We ran HSE06 on r2SCAN geometries on a Ga atom (bonded to 4 O; 3.47 Å from the defect) at an O vacancy holding one H (charge -1; as H on metal; the missing O was bonded to 2 In and 1 Ga; nearest metals Ga at 1.5 Å, In at 1.8 Å, In at 2.3 Å, Zn at 3.1 Å and Zn at 3.2 Å) in amorphous InGaZnO4 (cooled at 3 K/ps) (remark: such values missed their lab check; a learned potential made the glass; it may ionize in a larger cell; metals trap two of the electrons, and in HSE06 such forms are almost never as stable as charge +1) and found that its quadrupole coupling C_Q of ⁷¹Ga is 3.8 MHz.